Simulation summary

According to r2SCAN-L, ordered TiIn0.8Ga0.2 [P4/mmm] has an average DOS within approximately ±0.2 eV of the Fermi level of 0.791 states/eV per atom.
At the r2SCAN meta-GGA level, BiPdRh [P4/nmm] shows an average DOS within approximately ±0.2 eV of the Fermi level of 0.327 states/eV per atom.
At the r2SCAN meta-GGA level, PdNiCo2 [P21/m] shows an average DOS within approximately ±0.2 eV of the Fermi level of 0.971 states/eV per atom, a near-E_F spin polarization of -72.92 % and a largest local spin magnetic moment μ_spin of 2.043 μ_B.
According to r2SCAN meta-GGA, Ir2CoMgB [P4/mmm] has an average DOS within approximately ±0.2 eV of the Fermi level of 0.510 states/eV per atom.
According to v2-sregTM, Ca2Mg2AgAu3Zn2 [C2] (on the lattice of Sr2Mg2AgAu3Zn2) has an average DOS within approximately ±0.2 eV of the Fermi level of 0.426 states/eV per atom.
At the DFT (PBEsol) level, Cr2Ta5 [R-3m] shows an average DOS within approximately ±0.2 eV of the Fermi level of 1.089 states/eV per atom.
At the r2SCAN-L level, FeAu5 [C2/m] shows an average DOS within approximately ±0.2 eV of the Fermi level of 0.508 states/eV per atom, a near-E_F spin polarization of -45.46 % and a largest local spin magnetic moment μ_spin of 3.067 μ_B.
According to WC, NiAuPd3In [P-6m2] (remark: doubtful: the average over energy may be far from the value at the Fermi level itself, and can even change the other way) has an average DOS within approximately ±0.2 eV of the Fermi level of 0.496 states/eV per atom.
According to LDA (VWN), Ir2PdSi2 [P-3m1] has an average DOS within approximately ±0.2 eV of the Fermi level of 0.553 states/eV per atom.
According to HSE06 hybrid DFT, PbSiP2 [I-42d] (on the lattice of CdSiP2) has an average DOS within approximately ±0.2 eV of the Fermi level of 0.183 states/eV per atom.
According to PBEsol+SOC, Pd2LaEuAs2 [P-3m1] has an average DOS within approximately ±0.2 eV of the Fermi level of 1.327 states/eV per atom, a largest local spin magnetic moment μ_spin of 6.390 μ_B and a largest absolute orbital contribution to an atom's magnetic moment of 0.618 μ_B.
According to DFT (PBEsol), GaZn2AlNi3 [C2/m] (-2.4% biaxial strain parallel to (010)) has an average DOS within approximately ±0.2 eV of the Fermi level of 0.475 states/eV per atom, an elastic strain energy of 14.29 meV per atom and a mean in-plane stress σ_∥ (positive = tensile) of -7.574 GPa.